First-principles data

The etch step (*O)2Si(CH3)2 + HCl(g) → (*O)2SiCl(CH3) + CH4(g) (HCl replacing CH3) on SiO$_2$ (amorphous, Si-CH$_3$ coverage 4.1 nm⁻²) (fourfold-coordinated Si, initially 1.64/1.65 Å from its O neighbors and 1.84/1.85 Å from its C neighbors, 1.84 Å bond dissociates, 1.45 nm² simulation cell) was studied in HSE06-D3(BJ)//r2SCAN+rVV10 with a ωB97M-V cluster correction (remark: not checked against measurements; one patch of a glass that a learned potential made; one site of one small amorphous model), where its reactant adsorption energy (negative if bound) equals -0.30 eV.
The reaction H2O(g) → OH* + H* (dissociative adsorption; OH goes to the Si atom and H to the Ge atom) at neighbouring atoms of two dimers in one row (bare Si and bare Ge) on clean Si(001)-2×1 (2.36 nm² cell) was studied in RPBE//r2SCAN+rVV10 (remark: not checked against measurements; the adsorbed state is at another site), where its adsorption energy before reaction (negative if bound) equals -0.45 eV.
The reaction MoF6 → MoF5* + F* (dissociative adsorption) on bare Co(0001) (0.84 nm² cell) was studied in rev-vdW-DF2//r2SCAN+rVV10 (remark: not checked against measurements), where its adsorption energy before reaction (negative if bound) equals -1.21 eV, its reaction energy relative to the separated reactants equals -1.28 eV and its reaction energy relative to the separated reactants, product at the best site found equals -1.06 eV.
The reaction PH3(g) → PH2* + H* (dissociative adsorption; PH2 goes to the Ga atom and H to the P atom) at the two atoms of one dimer (bare Ga and bare P) on GaP (001) (clean, 2x4 mixed-dimer reconstruction) (cell cross-section 2.36 nm² parallel to the surface) was studied in ωB97M-V//r2SCAN+rVV10 (remark: not checked against measurements), where its adsorption energy before reaction (negative if bound) equals -0.64 eV and its reaction energy relative to the separated reactants equals -0.93 eV.
The etch step (*N)3SiF + HF(g) → (*N)2SiF2 + *NH (HF breaking the Si-N back bond) on amorphous Si3N4 with 4.3 NH2 and 4.3 NH per nm² (at the Si that starts bonded to F at 1.60, N at 1.73, N at 1.76 and N at 1.78 Å, whose 1.78 Å bond breaks, 1.16 nm² cell) was studied in HSE06-D3(BJ)//r2SCAN+rVV10 (remark: not checked against measurements; one patch of a glass that a learned potential made; one site of one small amorphous model; the surface is metastable, as it has a lower form), where its reactant adsorption energy (negative if bound) equals -0.76 eV.
Within HSE06-D3(BJ)//r2SCAN+rVV10 with a CCSD(T) cluster correction, the etch step (*Si)SiF3 + H2O(g) → *SiH + SiF3(OH)(g) (H2O breaking the last Si-Si back bond; once the site has reacted with 2 F2) on (100) silicon with a 2×1 dimer reconstruction and every dimer atom singly F-terminated (computational cell spanning 1.18 nm² in the surface plane) (remark: not checked against measurements) is found to have a reactant adsorption energy (negative if bound) of -0.30 eV.
The reaction O-H* + Hf(NMe2)4 → O-Hf(NMe2)3* + HNMe2 (first ligand exchange) on amorphous HfO2 with 6.7 OH per nm² (1.19 nm² cell) was studied in ωB97M-V//r2SCAN+rVV10 (remark: not checked against measurements; one patch of a glass that a learned potential made), where its adsorption energy before reaction (negative if bound) equals -2.24 eV, its E$_{rxn}$ (separated products vs. separated reactants) equals -2.20 eV, its E$_{rxn}$ at the most stable site found (separated products vs. separated reactants) equals -2.52 eV, its energy of reaction from isolated reactants to adsorbed products, before any product desorbs equals -3.37 eV and its product desorption energy equals 1.17 eV.
The ligand transfer F* + BCl3 → Cl* + BFCl2, which hands Cl to a top Sn atom (originally bonded to 5 O and 1 F) on fluorinated rutile SnO$_2$(110) (9.3 F/nm²) (simulation cell with a 1.29 nm² cross-section parallel to the surface) was studied in HSE06-D3(BJ)//r2SCAN+rVV10 (remark: not checked against measurements; sensitive to the slab's thickness), where its adsorption energy before reaction (negative if bound) equals -0.44 eV, its reaction energy at infinite separation of both reactants and products equals -0.92 eV, its energy of reaction from the isolated reactants to the adsorbed products, without desorption equals -1.24 eV and its E$_{des}$ of the gaseous product equals 0.32 eV.
The reaction GeCl2(g) + H* → GeHCl2* (insertion in a surface bond) at a surface Ge atom on H/Ge(110) (cell cross-section 1.36 nm² parallel to the surface) was studied in HSE06-D3(BJ)//r2SCAN+rVV10 (remark: not checked against measurements), where its adsorption energy before reaction (negative if bound) equals -0.74 eV and its reaction energy relative to the separated reactants equals -1.27 eV.
The reaction O-H* + SiH2(NEt2)2 → O-SiH2(NEt2)* + HNEt2 (first ligand exchange) on hydroxylated monoclinic-phase ZrO$_2$ ($\bar{1}$11), bridging OH site density 4.5 per nm² (cell cross-section 1.33 nm² parallel to the surface) was studied in RPBE//r2SCAN+rVV10 (remark: not checked against measurements), where its adsorption energy before reaction (negative if bound) equals 0.79 eV, its E$_{rxn}$ (separated products vs. separated reactants) equals 0.48 eV and its E$_{rxn}$ at the most stable site found (separated products vs. separated reactants) equals -0.33 eV.
Within rev-vdW-DF2//r2SCAN+rVV10, the reaction MoO2Cl2 → MoO2Cl* + Cl* (dissociative adsorption) on bare Pd(111) (1.05 nm² cell) (remark: not checked against measurements; its electronic state is in doubt) is found to have an adsorption energy before reaction (negative if bound) of -1.22 eV, a reaction energy relative to the separated reactants of -1.63 eV and a reaction energy relative to the separated reactants, product at the best site found of -1.76 eV.
The etch step *Ti + *OH + HCl(g) → *Ti-Cl + H2O(g) (HCl turning OH into H2O, with its Cl going to Ti; once the site has reacted with 1 HCl) on bare tetragonal SrTiO3(001), TiO2-ended (1.21 nm² cell) was studied in r2SCAN+rVV10 (remark: not checked against measurements), where its adsorption energy before reaction (negative if bound) equals -0.92 eV, its reaction energy at infinite separation of both reactants and products equals 0.34 eV, its reaction energy ΔE = E(separated products) − E(separated reactants), best site found equals 0.07 eV and its energy of reaction from the isolated reactants to the adsorbed products, without desorption equals -1.00 eV.
Within rev-vdW-DF2//r2SCAN+rVV10, the reaction SiH4(g) + H* → SiH3* + H2(g) (exchange with a surface group; the molecule's H atom bonds to the surface group's H atom, and the rest of the molecule stays on the surface) at a surface N adatom on H-passivated AlN(0001) (2×2) surface with N adatoms (cell cross-section 1.00 nm² parallel to the surface) (remark: not checked against measurements) is found to have an adsorption energy before reaction (negative if bound) of -0.23 eV.
The reaction BH3(g) → BH2* + H* (dissociative adsorption; BH2 goes to the Sn atom and H to the Si atom) at the two atoms of one dimer (bare Si and bare Sn) on clean Si(001)-2×1 (2.36 nm² cell) was studied in r2SCAN+rVV10 (remark: not checked against measurements), where its adsorption energy before reaction (negative if bound) equals -1.64 eV and its reaction energy relative to the separated reactants equals -1.66 eV.
The reaction H2(g) + Cl* → H* + HCl(g) (exchange with a surface group; the molecule's H atom bonds to the surface group's Cl atom, and the rest of the molecule stays on the surface) at a surface Ga atom on otherwise H-covered GaN(0001) (H on three top atoms in four, a neighbouring Ga bears H, 1.05 nm² cell) was studied in r2SCAN+rVV10 (remark: not checked against measurements), where its adsorption energy before reaction (negative if bound) equals -0.29 eV and its E$_{rxn}$ (separated products vs. separated reactants) equals 1.17 eV.
Within HSE06-D3(BJ)//r2SCAN+rVV10, the reaction SiH2Cl2(g) → SiH2Cl* + Cl* (dissociative adsorption) at the two atoms of one dimer (bare Ge and bare Ge) on strained Si$_{0.75}$Ge$_{0.25}$(001)-(2×1):H, lattice-matched in plane to Si (−1.0%), with the reaction site excluded from the H coverage (cell cross-section 2.36 nm² parallel to the surface) (remark: not checked against measurements; one random arrangement of the alloy) is found to have an adsorption energy before reaction (negative if bound) of -0.53 eV and a reaction energy relative to the separated reactants of -1.83 eV.